Calculated properties

We ran DFT-PBE on ReGa2Ge in P2_1/c (spin-unpolarized) and found that its volume per atom is 19 A^3/atom.

We ran DFT (r2SCAN) on orthorhombic CaVO3 in Pnma and found that its volume per atom is 11 A^3/atom.